DFT results

| crystal | case | theory | position of the slab's highest occupied electronic level after the step and loss of any gaseous product (vacuum level set to zero) [eV] | vacuum-referenced energy of the slab's lowest unoccupied state after reaction and desorption of any volatile product [eV] | change in outward dipole moment per cell after the reaction step and removal of any gaseous product, relative to the surface before the step [e Å] |
|---|---|---|---|---|---|
| α-cristobalite SiO₂(101) slab terminated by 4.9 single Si–OH groups per nm² of surface | etch step (*O)SiF3 + H2(g) → *OH + SiHF3(g) (H2 breaking the last Si-O back bond; once the site has reacted with 2 HF), A_cell = 1.63 nm² | r²SCAN+rVV10 | -8.35 | -1.64 | -0.08 |